According to RPBE, W at the Σ9 (221)[1-10] symmetric tilt grain boundary in fcc Rh (one solute atom per 0.87 nm²) (remark: the same calculation in r2SCAN missed its lab check) has an energy change on moving the solute from a substitutional site in bulk Rh to the most stable segregation site of -0.15 eV.
At the RPBE level, interfacial Cl in the Rh(111)/Ti-TiN(111) coincidence interface (Ti-terminated TiN) (one solute atom per 1.00 nm², matched at 16:13 surface cells, rotated by 13.9°, TiN strained by -0.4% and -0.4%) (remark: not checked against measurements; an idealized interface, with no sites tried inside the TiN) shows an energy change on moving the solute from a substitutional site in bulk Rh to the most stable segregation site of -0.76 eV.